Within r2SCAN, an O atom (bonded to 2 In, 1 Ga and 1 Zn; 3.43 Å from the defect) at an O vacancy (charge +2; the missing O was bonded to 3 In and 1 Ga; nearest metals In at 2.0 Å, In at 2.2 Å, Ga at 2.8 Å, In at 2.8 Å and In at 3.5 Å) in amorphous InGaZnO4 (cooled at 270 K/ps) (remark: such values missed their lab check; a learned potential made the glass; the structure isn't a minimum in HSE06; includes a lasting rearrangement of the glass) is found to have a NQCC C_Q for ¹⁷O of 4.01 MHz and an asymmetry parameter η of the electric field gradient tensor of 0.80.